crystal	space group	theory	result
Fe<sub>2</sub>PS<sub>3</sub>	#6	r²SCAN	shortest P–S bond length 2.16 Å; shortest Fe–P bond length 2.21 Å; shortest Fe–S bond length 2.23 Å
C14H10Hg2S2	P-1	r²SCAN+rVV10	shortest C–H bond length 1.08 Å; C–C nearest-neighbor distance 1.22 Å; shortest C–S bond length 1.73 Å; shortest Hg–C bond length 2.05 Å
CdO	Pm-3n	r²SCAN	shortest Cd–O bond length 2.20 Å
LuCuIn	P-62m	r²SCAN	shortest Cu–In bond length 2.69 Å; shortest Lu–Cu bond length 2.93 Å
Ti<sub>5</sub>WPd<sub>4</sub>	#123	r²SCAN	shortest Ti–W bond length 2.68 Å; shortest Ti–Pd bond length 2.72 Å
Mo<sub>2</sub>Ni	#139	r²SCAN	Mo–Mo nearest-neighbor distance 2.61 Å; Ni–Ni nearest-neighbor distance 2.61 Å
KCu<sub>7</sub>CdO<sub>2</sub>(SeO<sub>3</sub>)<sub>2</sub>Cl<sub>9</sub>	#12	r²SCAN	shortest O–Se bond length 1.70 Å; shortest Cu–O bond length 1.89 Å; shortest Cu–Cl bond length 2.42 Å; shortest Cd–Cl bond length 2.59 Å; shortest K–Cl bond length 3.15 Å
ErPtGe	Pnma	r²SCAN	shortest Pt–Ge bond length 2.53 Å; shortest Er–Pt bond length 2.97 Å
Y<sub>2</sub>Rh<sub>3</sub>PdIn<sub>2</sub>	#156	r²SCAN	shortest Rh–In bond length 2.70 Å; shortest Pd–In bond length 2.74 Å; shortest Y–Rh bond length 2.92 Å
MgIr<sub>2</sub>Ge	#63	r²SCAN	shortest Ir–Ge bond length 2.48 Å; shortest Mg–Ir bond length 2.79 Å
Ba<sub>3</sub>In<sub>2</sub>As<sub>4</sub>	#12	r²SCAN+rVV10	shortest In–As bond length 2.58 Å; shortest Ba–As bond length 3.21 Å
Ca<sub>3</sub>AuGa<sub>3</sub>Ge<sub>2</sub>	#189	r²SCAN	shortest Ga–Ge bond length 2.72 Å; shortest Au–Ga bond length 2.77 Å; shortest Ca–Au bond length 2.98 Å